Simulation summary

r2SCAN+rVV10 with HSE06 band edges run on 1T-hafnium disulfide (P-3m1), substitutional Re on the Hf site (remark: a charge may not be stable; such peaks were too low in GaN) finished: emission peak if radiative (hole capture at charge -1) = 1.17 eV
DFT-PBEsol run on bare Ir(111) surface, band of the C-H stretch of CH3 bonded to N (the highest in wavenumber of 3 such; 2 modes per cell) at the reacting site before the step NMe2* + H* → HNMe2 (earlier: HNMe2 dissociates at a bond to H), cell area 1.0 nm² (remark: such values missed their lab check in r2SCAN+rVV10) finished: harmonic wavenumber (intensity-weighted mean) = 2938 cm-1
r2SCAN-D4//ωB97X-D3(BJ) run on gas-phase DEA channel MoCl5(py) + e⁻ → Cl⁻ + MoCl4(py), py: pyridine (remark: not checked against measurements) finished: thermochemical threshold energy at 0 K = -1.46 eV
ωB97M-V/C-PCM//B3LYP-D4 run on acid hydrolysis of the Si-C bond of SiF3-CH2NH2 by H3O⁺ in water (cluster model of an as-deposited or plasma-treated low-k film), explicit solvation by 3 further H2O, 1 mol dm⁻³ etchant, by an associative mechanism (remark: this method missed its lab check) finished: Gibbs energy of the reactant complex relative to the separated reactants (25 °C) = -20.5 kJ/mol, Gibbs energy of the first transition state relative to the separated reactants (2 Si-O bonds form, 25 °C) = 2.4 kJ/mol, Gibbs energy of the intermediate relative to the separated reactants (adduct, 25 °C) = -35.3 kJ/mol, Gibbs energy of the second transition state relative to the separated reactants (Si-C breaks and H transfer, 25 °C) = 85.9 kJ/mol, Gibbs energy of the product complex relative to the separated reactants (25 °C) = -138.1 kJ/mol
r2SCAN molecular dynamics run on BN (boron nitride), lattice N atom given an initial recoil energy, hexagonal BN structure, bonded to 3 B, 192-atom cell at 0 K, at r2SCAN+rVV10's lattice, kicked about 3° off [0001], 88° from pointing at a bonded neighbour, on a line that passes 0.2 Å from the B atom 3.2 Å ahead (remark: not checked against measurements) finished: threshold displacement energy (for any lasting damage) = 31.1 eV, threshold displacement energy (for a Frenkel pair, not necessarily of the struck atom) = 31.1 eV
LAK on r2SCAN geometries run on amorphous In-Ga oxide (In:Ga = 1:5), O atom (bonded to 1 In and 2 Ga; 3.33 Å from the defect) at an O vacancy holding one H (charge +1; as H on metal; the missing O was bonded to 1 In and 2 Ga; nearest metals Ga at 1.7 Å, In at 2.2 Å, Ga at 2.8 Å, Ga at 3.0 Å and Ga at 3.3 Å) (remark: such values missed their lab check; a learned potential made the glass; includes a lasting rearrangement of the glass) finished: quadrupole coupling C_Q of ¹⁷O = 5.69 MHz
HSE06 on r2SCAN geometries run on amorphous mixed oxide of indium, gallium and zinc in the atomic proportions 3:1:1, In atom (bonded to 4 O; 3.09 Å from the defect) at interstitial H (charge -1; as a hydroxyl; nearest metals Ga at 2.5 Å, In at 2.7 Å, Ga at 2.7 Å, In at 2.9 Å and Ga at 3.1 Å) (remark: such values missed their lab check, which had only other elements; a learned potential made the glass; it may ionize in a larger cell; metals trap two of the electrons, and in HSE06 such forms are almost never as stable as charge +1; includes a lasting rearrangement of the glass) finished: quadrupole coupling C_Q of ¹¹⁵In = 213 MHz
hybrid DFT (HSE06) run on cubic diamond (carbon), defect pair of Al on a lattice site and a C interstitial, charge 0, spin 1/2, about C1 symmetry, nucleus: C with 4 C at 1.49 to 1.55 Å, 2.24 Å from the atom with the most spin finished: isotropic ¹³C hyperfine coupling a = 33.9 MHz, axial ¹³C hyperfine coupling b (A∥ = a + 2b) = 3.92 MHz, net spin on the atom (in its Voronoi cell) = 0.030 electrons, net s spin on the atom (in its PAW sphere) = 0.005 electrons, net p spin on the atom (in its PAW sphere) = 0.017 electrons